When Nᵢ in monoclinic zirconium dioxide (charge +2, spin 1/2, about C1 symmetry, nucleus: O with 1 N at 1.36 Å and 3 Zr at 2.26 to 2.44 Å, 1.36 Å from the atom with the most spin) is calculated with PBEsol on HSE06 geometries, the ¹⁷O Fermi contact term is -6.49 MHz, the b(¹⁷O) in A∥ = a + 2b is -22.7 MHz, the oxygen-17 quadrupole coupling constant (QCC) is -11.0 MHz and the integrated spin magnetization in the atom's Voronoi volume is 0.128 electrons.